* polar o-HfO2 with 6.25% of the cations replaced by La and 1.56% of the O sites left vacant as compensation, (111) film at -3% biaxial strain, one quasi-random Hf30La2O63 cell, uniform polarization reversal through the tetragonal structure: HSE06 on r²SCAN+rVV10 geometries (remark: not checked against measurements; the tetragonal structure is distorted; the reversed state isn't stable) barrier toward the tetragonal phase 9.4 meV per formula unit
* OCH3-functionalized α-cristobalite SiO2(101) (4.9 groups/nm²), C atom (in C2H6Al; bonded to 3 H and Al; one of 2 alike) of reacted AlMe3 (split into C2H6Al (on O) and C2H6 (with CH3 from the slab, with no bond to the surface)), coverage 0.61 per nm²: r²SCAN+rVV10 (remark: other products may be lower) shortest C-H bond distance 1.09 Å, d_max(C–H) 1.10 Å, bond distance R(C–Al) 1.96 Å, z coordinate relative to the highest non-hydrogen atom of the slab without adsorbate 0.7 Å
* amorphous In-Ga oxide (In:Ga = 1:5), O atom (bonded to 3 Ga; 2.75 Å from the defect) at an O vacancy (charge 0; the missing O was bonded to 3 Ga; nearest metals Ga at 1.5 Å, Ga at 1.8 Å, Ga at 2.4 Å, Ga at 2.9 Å and In at 3.6 Å): HSE06 on r²SCAN geometries (remark: such values missed their lab check; a learned potential made the glass) ¹⁷O quadrupole coupling constant (C_Q) 5.32 MHz
* initially bare α-Al2O3(1-102), after replacing 4.1 O per nm² by 2 Cl each, 1.22 nm² cell: r²SCAN+rVV10 (remark: a rebuilt layer, which a real surface needn't reach) mean Bader charge of lifted surface Al bonded to 2 Cl from the added atoms, before modification 2.58 e, mean net Bader charge after modification, lifted surface Al atoms bonded to 2 added Cl atoms 2.53 e
* HBr dissociation (HBr* → Br* + H*) on Al/Sc-terminated Al3Sc(111) carrying 8.6 preadsorbed Br per square nanometre, 1.16 nm² cell: rev-vdW-DF2 (remark: the barrier may be too low, as DFT didn't follow the whole path) Br-H separation at the saddle point for the dissociating bond 2.00 Å, magnitude of the imaginary vibrational wavenumber at the saddle point, slab kept rigid 564 cm⁻¹, net Bader charge of the adsorbate at the transition state -0.85 e, ZPE correction to the forward barrier -0.07 eV
* gallium phosphide in F-43m, interstitial Zn at the core of the pure-edge Lomer dislocation with Ga core atoms, Burgers vector 1/2⟨110⟩, line along ⟨110⟩, glide plane (001), core structure: 5/7 ring, one defect per 15.4 Å of line: r2SCAN meta-GGA (remark: the crystal between the cell's cores is strongly sheared) dNN(Zn), bulk, q = +2 2.40 Å, net charge on the zinc atom from Löwdin population analysis, for the bulk defect with total charge +2 1.44 e
* AlN(10-10), with one OH on each top Al and one H on each top N, recoil ejection of Al from the surface, kick along the outward normal to the Al atom, which has 4 Al-N bonds to the surface and lies 3.09 Å below the highest atom, 0.93 nm² cell at 0 K, one trajectory after a recoil of 24.74 eV: r²SCAN molecular dynamics normal kinetic energy of the Al atom at 4.11 fs 22.59 eV, normal kinetic energy of the Al atom at 8.5 fs 19.47 eV, normal kinetic energy of the Al atom at 12.38 fs 17.38 eV, normal kinetic energy of the Al atom at 17.34 fs 14.65 eV, normal kinetic energy of the Al atom at 22.76 fs 11.90 eV, normal kinetic energy of the Al atom at 27.68 fs 9.91 eV
* β-Si3N4(0001) (NH2: 6.0 nm⁻², NH: 6.0 nm⁻²), band of the rock of NH2 bonded to Si (mixed with the antisymmetric Si-N stretch of NH bonded to two Si; 3 modes per cell) at the reacting site before the step N-H* + Hf(OMe)4 → N-Hf(OMe)3* + MeOH, 1.5 nm² cell: r²SCAN+rVV10 (remark: such values missed their lab check in r2SCAN+rVV10; less sure, as it couples to atoms that were held) lower end of the band's harmonic frequency range 871 cm⁻¹, highest harmonic frequency in the band 899 cm⁻¹, ν̃_harm (E ⊥ surface) 895 cm⁻¹, harmonic frequency for in-plane polarization 890 cm⁻¹
* single S atom adsorbed on monolayer MoTe2: transition-state theory on rev-vdW-DF2 (remark: the same calculation in r2SCAN+rVV10 missed its lab check on barriers; assumes that the spin changes freely along the path; the prefactor is assumed, and may be tenfold off) per-path rate constant for hopping in the lowest-barrier direction at 25 °C 5.1e-06 s⁻¹, per-path rate constant for hopping in the lowest-barrier direction at 100 °C 0.027 s⁻¹, per-path rate constant for hopping in the lowest-barrier direction at 250 °C 540 s⁻¹, per-path rate constant for hopping in the lowest-barrier direction at 400 °C 140000 s⁻¹
* perovskite BaZrO3 with 1 Ta for Zr and 1 N for O in 8 formula units, lowest arrangement found, stress-free, space group P4, pseudocubic axes a ≤ b ≤ c: DFT (PBEsol) (remark: not checked against measurements; includes local shifts around the defects) site-averaged Zr polar displacement δa 0.000 Å, polar displacement parallel to b averaged over zirconium sites 0.000 Å, average polar displacement of Zr along c 0.014 Å, P_ion (formal charges) 4.0 μC/cm2
* amorphous In-Zn mixed oxide with a molar In-to-Zn ratio of 1:3, O atom (bonded to 3 In and 1 Zn; 3.76 Å from the defect) at interstitial H (charge -1; as H on metal; nearest metals Zn at 1.7 Å, In at 1.9 Å, Zn at 2.2 Å, In at 2.5 Å and Zn at 2.9 Å): r2SCAN meta-GGA (remark: such values missed their lab check; a learned potential made the glass; usually not the lowest form at this charge) ¹⁷O quadrupole coupling constant (C_Q) 2.17 MHz, asymmetry parameter η of the electric field gradient tensor 0.26
* single V atom adsorbed on Si(111) with a monolayer of Cl (one atop each top-layer Si atom): rev-vdW-DF2 (remark: the same calculation in r2SCAN+rVV10 missed its lab check on barriers; the adatom is metastable, as it's lower once it enters or rearranges the surface; it may sink or react before it hops) activation energy for adatom hopping along the easiest direction 0.412 eV
* bilayer of ZrSSe (Se-Zr-S from the bottom) on ZrSSe (S-Zr-Se from the bottom) in AbC CbA stacking, sites lettered from the bottom, anions in capitals: rev-vdW-DF2 (remark: not checked against measurements; sensitive to the choice of valence shells) stacking energy with respect to AbC AcB 71.94 meV per unit cell, interlayer distance between facing atomic planes 3.604 Å
* SiO2 on the {0001} faces of 4H-SiC (structural model 4), added F atom (bonded to 1 Si at 1.61 Å; 0.4 Å into the amorphous SiO2 from the interface at the Si face (0001) of 4H-SiC) at a regular C-C bond with added 2 F (charge 0; 0.4 Å into the 4H-SiC from the interface at the Si face (0001) of 4H-SiC) in a stack: HSE06 hybrid DFT (remark: one small model of the interface; a bond of the stack has broken; the named bond stays whole, and another breaks) IAO partial charge on F in the ground state -0.51 e
* dissociation of adsorbed Co(CO)3(NO) into adsorbed Co(CO)2(NO) and CO on Si-terminated CoSi2(111) with 5.4 preadsorbed Co atoms per nm², 1.12 nm² cell: RPBE//rev-vdW-DF2 (remark: no saddle was found on the path) maximum energy along the proposed reaction path, relative to the gas-phase reactant -1.23 eV
* ruthenium aluminide in Pm-3m, Nb in solid solution, rich limits set by the pure elements or spontaneous vacancies, ignoring other compounds: r2SCAN meta-GGA (remark: this method missed its lab check; this route is in doubt) equilibrium activation energy Q for diffusion via Ru vacancies in the Ru-rich limit, measured from its lowest-energy site 6.10 eV, equilibrium Ea for Al-vacancy-assisted diffusion from the ground-state site, Ru-rich 6.25 eV, equilibrium Ea for Ru-vacancy-assisted diffusion from the ground-state site, Al-rich 2.45 eV, equilibrium activation energy Q for diffusion via Al vacancies in the Al-rich limit, measured from its lowest-energy site 8.30 eV
* amorphous In-Ga-Zn oxide (In:Ga:Zn = 4:1:1), O atom (bonded to 3 In; 3.45 Å from the defect) at interstitial H (charge -1; as H on metal; nearest metals Zn at 1.6 Å, In at 1.9 Å, Ga at 2.8 Å, In at 2.9 Å and Ga at 3.0 Å): LAK on r²SCAN geometries (remark: such values missed their lab check; a learned potential made the glass; usually not the lowest form at this charge; includes a lasting rearrangement of the glass) ¹⁷O quadrupole coupling constant (C_Q) 5.36 MHz
* low-density amorphous structure of InGaZnO4 at 5.53 grams per cubic centimetre, O atom (neighbours Zn at 1.95 Å (which has 3 O), Zn at 1.95 Å (4 O), In at 2.08 Å (5 O); 3.38 Å from the defect) at an O vacancy (charge 0; the missing O was bonded to 1 In, 1 Ga and 2 Zn; nearest metals In at 1.9 Å, Zn at 2.0 Å, Zn at 2.2 Å, Ga at 2.3 Å and Zn at 3.6 Å), 1 eV broadening, energy scale calibrated to ZnO's measured peak: r²SCAN with half a core hole (remark: such values missed their lab check; a learned potential made the glass) E_onset (O K-edge, σ = 0.25 Mb) 530.64 eV, spectral centroid Ec of the oxygen K-edge absorption in the range 528 to 548 eV 538.19 eV, E_peak (O K-edge XAS, peak 1 of 2) 537.5 eV, energy of the 2nd of 2 peaks in the O K-edge XANES 545.6 eV
* amorphous multicomponent oxide with In, Ga and Zn cations in a mole ratio of 5:1:6, O atom (bonded to 1 In and 3 Zn; 3.18 Å from the defect) at an O vacancy with one H 2.5 Å away (charge -1; as H on metal; the missing O was bonded to 3 In; the metals nearest to the vacant site are In at 1.9 Å, In at 2.2 Å, In at 2.4 Å, In at 2.5 Å and Ga at 3.6 Å): LAK on r²SCAN geometries (remark: such values missed their lab check; a learned potential made the glass; it may ionize in a larger cell; metals trap two of the electrons, and in HSE06 such forms are almost never as stable as charge +1; includes a lasting rearrangement of the glass) ¹⁷O quadrupole coupling constant (C_Q) -1.15 MHz
* trimolybdenum silicide in Pm-3n, vacancy-mediated migration of Os, on Mo's site, paired with a vacancy of Mo, rich limits set by the pure elements or spontaneous vacancies, ignoring other compounds: r2SCAN meta-GGA (remark: this method missed its lab check; an upper bound; diffusion in real samples may be far faster) activation energy for diffusion including vacancy formation in the molybdenum-rich limit 4.83 eV, activation energy for diffusion including vacancy formation in the silicon-rich limit 4.38 eV
* V_O near the interfaces of SiO2 on polar-terminated Al0.25Ga0.75N, 4.1 Å into the amorphous SiO2 from interface 2, the N face, (000-1), of Al0.25Ga0.75N against SiO2, at a site bonded to 2 Si: HSE06 hybrid DFT (remark: one site in one model; this method missed its lab check) effective correlation energy U_eff at charge state +1 -0.20 eV
* Ru(dmbd)(CO)3(ads) → Ru(CH3C(CH)C(CH2)CH3)(CO)3(ads) + H(ads) on Ru(0001) bearing 7.5 NH per square nanometre, 1.59 nm² cell, dmbd: 2,3-dimethylbutadiene: rev-vdW-DF2 (remark: this method missed its lab check on clean surfaces' barriers; a ligand is bound by another atom than usual; the layer has a lower arrangement that the search missed) reaction barrier measured from the adsorbed reactant 1.07 eV
* niobium nitride in P-6m2, substitutional Cd on the N site, rich limits set by the pure elements or spontaneous vacancies, ignoring other compounds: r2SCAN meta-GGA (remark: not checked against measurements; a structure wasn't relaxed in its final electronic state) heat of solution of bulk cadmium at the Nb-rich limit 10.24 eV, heat of solution of bulk cadmium at the N-rich limit 12.90 eV
* C-alloyed anatase TiO2 with 1 C on the Ti sublattice per 16 formula units, stress-free, space group P1, the ideal anatase cell's axes a ≤ b: DFT (PBEsol) (remark: not checked against measurements) a 3.766 Å, unit-cell edge length b 3.795 Å, c-axis lattice constant 9.522 Å, Vf.u. 34.01 Å3, largest cell-angle deviation Δθ_max from 90° 0.8 °
* non-crystalline La2O3, reaction La-O + H2 → La-H + H-O of one molecule with one La-O bond, at one 2.39 Å bond picked for a low transition state and for a low product, with the attacked La bonded to 6 O, and the leaving O to 3 La at angles of 105° and 106° to the bond: r²SCAN on r²SCAN+rVV10 geometries (remark: barely checked against measurements; a learned potential made the glass; probably about 0.2 eV too low, to judge by coupled cluster on molecules; the search is unsure in glasses with a metal; the attacked bond doesn't fully break) transition-state energy relative to the gas-phase molecule and pristine glass 0.33 eV, E_act with respect to the molecule's most favorable state next to the bond 0.13 eV
* Ta2AlC in P63/mmc, B bound to the Ta vacancy: RPBE on rescaled r²SCAN geometries (remark: not checked against measurements; the lowest interstitial has a host atom off its site, which may take a high barrier to reach; in the undisturbed crystal it would dissolve less, bind to vacancies more strongly and perhaps move faster; a site further from the vacancy may bind it more) log₁₀(N_vac/N_host) for a trapped B fraction of 0.5 at T = 100 °C -0.8, log₁₀(N_vac/N_host) for a trapped B fraction of 0.5 at T = 400 °C -1.0, log₁₀(N_vac/N_host) for a trapped B fraction of 0.5 at T = 800 °C -1.2
* V_OH defect (one H inside an O vacancy) in a-In-Ga-Sn-O with In:Ga:Sn = 1:1:1, mean over sites: DD-PBE0 (remark: a learned potential made the glass; not checked against measurements; in r2SCAN it would probably ionise first at some sites) smallest single-jump barrier for metal-bonded H to form a hydroxyl group, charge state +1 1.28 eV
* Aurivillius-phase strontium bismuth tantalate in Cmc21, substitutional Pt on the Ta site: HSE06 hybrid DFT d_min(Pt–O), q = +5 1.90 Å, displacement of Pt from the lattice site in charge state +5 0.15 Å, d_min(Pt–O), q = +4 1.83 Å, displacement of Pt from the lattice site in charge state +4 0.15 Å, d_min(Pt–O), q = +1 1.81 Å, displacement of Pt from the lattice site in charge state +1 0.11 Å
* the gas-phase dissociative electron attachment e⁻ + Pt(CO)3(py) → Pt(CO)3⁻ + pyridine, py: pyridine: r²SCAN-D4//ωB97X-D3(BJ) (remark: not checked against measurements) thermodynamic threshold (T = 0 K) -1.19 eV
* polar o-HfO2 co-doped on the cation sublattice with Y (6.25%) and W (3.12%), stress-free, one quasi-random Hf29Y2WO64 cell, single domain, axis 1 the long one and 3 along the polarization as counted from fluorite: r²SCAN+rVV10 (remark: not checked against measurements) C44 95 GPa, C55 94 GPa, C66 134 GPa
* monoclinic hafnia, complex of substitutional Lu on the Hf site and substitutional S on the O site, charge 0, spin 1/2, on the O site with 3 Hf at a mean 2.08 Å, about C1 symmetry, nucleus: Hf with 6 O at 2.07 to 2.19 Å and 1 S at 2.46 Å, 2.46 Å from the atom with the most spin: DD-PBE0 on HSE06 geometries (remark: this charge is never the stable one; the isotropic part lacks core polarization) ¹⁷⁷Hf isotropic hyperfine parameter a_iso -13.4 MHz, ¹⁷⁷Hf anisotropic hyperfine parameter b (A∥ = a + 2b) -0.70 MHz
* HZO in Pc, complex of substitutional Ga on the Hf site and a missing O atom, polar orthorhombic phase, Hf and Zr in alternate (001) planes, charge -3, on the O site with 2 Hf at 2.04 to 2.14 Å and 1 Zr at 2.17 Å, atom: Ga with 2 O at 1.99 to 2.05 Å, 1 Hf at 2.81 Å and 1 Zr at 2.90 Å, part of the defect: r²SCAN ΔSCF (remark: such values missed their lab check, which had only other elements) Ga 2p BE shift referenced to the gallium-on-hafnium defect with charge -1 -1.67 eV, Ga 2p initial-state CLS vs. Ga_Hf (q = -1) -0.70 eV, final-state screening term in ΔEB(Ga 2p) relative to Ga_Hf(q = -1) -0.97 eV